At the DFT (PBEsol) level, NaCl-type GaN with 8.33% Be and 8.33% Ge substitution on the cation sublattice (cell and ions relaxed to zero stress, single Ga40Be4Ge4N48 SQS cell) (remark: the same calculation in r2SCAN+rVV10 missed its lab check) shows a relative energy (wurtzite phase = 0) of 831.4 meV per formula unit.

At the r2SCAN+rVV10 on rev-vdW-DF2 geometries level, an ordered monolayer of the phosphonic acid C11H23O3P (R-PO(OH)2 → RPO3H* + H*, R = undec-10-enyl, H* on a surface anion) on rutile SnO2, clean (110) surface (remark: not checked against measurements; sensitive to the slab's thickness; a small difference, which magnifies errors; at one density or more, not every molecule is bonded to the surface; at one density or more, protons moved, so the layer isn't quite the equation's product; at one density or more, a proton has passed between the heads, so the equation gives their average form) shows a reaction energy per additional molecule as coverage goes from 3.11 to 4.66 nm⁻² (negative if favourable) of -2.0 eV.

At the LAK on r2SCAN geometries level, an O atom (bonded to 1 In and 3 Zn; 3.56 Å from the defect) at an O vacancy holding one H (charge +1; as H on metal; the missing O was bonded to 4 Zn; nearest metals Zn at 1.9 Å, Zn at 1.9 Å, Zn at 2.0 Å, Zn at 2.5 Å and Zn at 3.5 Å) in amorphous In-Zn mixed oxide with a molar In-to-Zn ratio of 1:2 (remark: such values missed their lab check; a learned potential made the glass) shows a ¹⁷O quadrupolar coupling constant C_Q of -1.38 MHz.

At the ωB97M-V with measured sublimation enthalpies level, the Pt(CH3)2(CO)2/H2O2 process for Pt, Pt(CH3)2(CO)2(g) + 7 H2O2(g) → Pt(s) + 2 CO2(g) + 2 CO(g) + 10 H2O(g) (remark: this method missed its lab check) shows a change in enthalpy on reaction, ΔH, at 298 K of -23.26 eV.

At the RPBE + transition-state theory with a kT/h prefactor level, an As dangling bond (backed by one Al, one Ga and one In) near the interface of Al2O3 on As-terminated In0.5Ga0.5As(001) (1.1 Å into the In0.5Ga0.5As from interface 1, the upper As-terminated (001) face of In0.5Ga0.5As against Al2O3, total charge 0, reaction: among the atoms of As• + NH3, a step that breaks As-As and N-H and forms As-H and As-N) (remark: one path at one site in one model; a more direct path may be much lower; not checked against measurements) shows a log10(kf/s⁻¹) with zero-point energy correction at 125 °C of 1.6, a log10(kf/s⁻¹) with zero-point energy correction at 400 °C of 6.4, a log10 of the ZPE-corrected reverse rate constant in s⁻¹ at 125 °C of 9.3 and a log10 of the ZPE-corrected reverse rate constant in s⁻¹ at 400 °C of 11.0.

At the PBEsol on r2SCAN+rVV10 geometries level, a slab model of the orthorhombic Pca21 Hf0.5Zr0.5O2 (101) surface (free-standing, 8 cation layers) (polar c axis, layer-by-layer Hf/Zr ordering, 3 adsorbed H2O per face per 37 Å² surface unit cell) (remark: not checked against measurements; includes the effect of the field from its faces' net charge; it may have no barrier to the lower form; only metastable) shows a surface excess energy per unit area relative to the parent crystal and gaseous H2O at 0 K, averaged over both sides of -0.054 J/m2 and a formation energy relative to monoclinic P21/c bulk and gas-phase H2O at 0 K of 39.7 meV per cation.

According to r2SCAN+rVV10, the reaction Nb-O + CH3OH → Nb-OCH3 + H-O of one molecule with one Nb-O bond in amorphous Nb2O5 (at one 1.8 Å bond picked for a low product, with the attacked Nb bonded to 5 O, and the leaving O to 2 Nb at an angle of 142° to the bond) (remark: a learned potential made the glass; other bonds change too) has a zero-point energy correction to the pre-reaction complex energy (relative to the free gas and the empty glass) of 0.08 eV.

At the DFT (r2SCAN) level, Cl trapped at a vacancy of Si in MoSi2 in I4/mmm (Cl next to 5 Mo and 9 Si) (remark: not checked against measurements) shows a vacancy trapping energy of interstitial chlorine neglecting zero-point energy (positive when trapping is favorable) of 6.92 eV and an interstitial Cl–vacancy binding energy including zero-point energy (positive = attractive) of 6.94 eV.

At the rev-vdW-DF2 level, solid Zn(C13H22N)(Et) (C13H22N has SMILES Cc1c(C)c(CCN(C)C)[c-](C)c1C) (8 formula units per primitive cell of the P21/c molecular crystal) shows an average length of the Zn–C bonds of 2.138 Å, an average length of the Zn–N bonds of 2.215 Å, a shortest intermolecular carbon–hydrogen contact distance of 2.68 Å, a minimum intermolecular H–H distance of 2.12 Å, a minimum intermolecular C–C distance of 3.33 Å and a shortest intermolecular zinc–carbon contact distance of 3.98 Å.

At the HSE06-D3(BJ)//r2SCAN+rVV10 level, the reaction Mn* + 2 Cl* + CNCH3(g) → Mn vacancy + MnCl2(CNCH3)(g) at a top Mn atom (originally bonded to 5 Cl) on (10-14) facet of MnCl2 (A = 1.58 nm² per surface cell) (remark: not checked against measurements) shows a net reaction energy per atom removed of 2.06 eV.

At the RPBE on rescaled rev-vdW-DF2 geometries level, outward oxygen transport at the (10-11)-oriented ruthenium surface (15.1 at./nm² of adsorbed O (10 per simulation cell), weakest-bound atom migrating from the deeper (2.15–4.3 Å) to the shallower (≤ 2.15 Å) subsurface region, most stable site in each, others as surface spectators) (remark: not checked against measurements) shows an overall energy barrier without zero-point correction of 1.03 eV.

At the r2SCAN+rVV10 + harmonic transition-state theory on rescaled r2SCAN geometries and vibrations level, H hopping between interstitial positions in hexagonal Ta5N6 (tantalum nitride) in P63/mcm (without tunneling correction, fastest diffusion direction [001]) (remark: not checked against measurements; the real crystal is probably full of vacancies, unlike this ideal one; most of the impurity would be trapped at vacancies, so a measured diffusivity would be lower) shows a log10 of the diffusion coefficient in m²/s at 100 °C of -28.4, a log10 of the diffusion coefficient in m²/s at 400 °C of -18.3, a log10 of the diffusion coefficient in m²/s at 800 °C of -13.6, an apparent activation energy of the diffusion coefficient at 400 °C of 1.68 eV and a log₁₀[D₀/(m² s⁻¹)] at 400 °C of -5.7.